r2SCAN+rVV10 gives a Si atom (in ClSi; bonded to Cl, and to 3 Rh of the surface) of reacted SiCl2 (split into ClSi (on Rh) and Cl (on Rh)) on bare Rh(111) (coverage 1.01 per nm²) (remark: other products may be lower) a bond distance R(Si–Cl) of 2.03 Å, a shortest Si–Rh bond length to the surface of 2.27 Å, a longest Si–Rh bond length to the surface of 2.28 Å and a vertical position with respect to the top non-H surface atom prior to adsorption of 1.7 Å. r2SCAN+rVV10 gives a Si atom (in Cl4Si2; bonded to 3 Cl and Si) of the adsorbed product of the step O-H* + O-Si(SiCl3)Cl2* → (O)2Si(SiCl3)Cl* + HCl (earlier: Si2Cl6 binds at O-H and loses Cl as HCl; SiCl3 = trichlorosilyl) on amorphous SiO2 with 4.1 OH groups/nm² (θ = 0.69 nm⁻²) (remark: one small patch, and a learned potential made the glass; the surface is metastable, as it has a lower form; the product may have lower forms) a bond distance R(Si–Cl) of 2.04 Å, an internuclear distance of the silicon-silicon bond of 2.34 Å and a vertical position with respect to the top non-H surface atom prior to adsorption of 0.4 Å.